When a surface Al atom (bonded to 5 O; 1.4 Å below the adsorbate-free surface's top heavy atom) beside intact adsorbed TaCl5 on hydroxylated α-Al2O3 (0001) facet with bridge-bonded OH at a surface concentration of 15.3/nm² (adsorbed at an areal density of 0.73/nm²) is calculated with r²SCAN ΔSCF on r²SCAN+rVV10 geometries (remark: its lab check passed, but had no case like this; its calibration, in a metal, may not carry over; a bond of the surface opens), the Al 2p3/2 binding energy (referenced to the vacuum level of the adsorbate-free surface, calibrated to one measured line) is 77.96 eV.